Formula, Space group, System, Theory, Remark, Defect formation energy [eV]
InGa₂Al₅N₈, "P3m1, no. 156", "neutral nitrogen vacancy (site 7 of 8), 64-atom cell, μ_i = μ_i(pure element)", HSE06 hybrid DFT, doubtful: it includes the strain energy of another functional's geometry, 4.97
AgCu₁₉, "P1̄, no. 2", "neutral copper vacancy (site 3 of 10), supercell size: 40 atoms, chemical potential limit: Ag-rich", r2SCAN meta-GGA, -, 1.20